crystal	symmetry	system	functional	volume per atom [Å³ per atom]
Ga2AlN3	P3m1	P3m1 order with 17% unlike pairs	DFT (r2SCAN)	11.1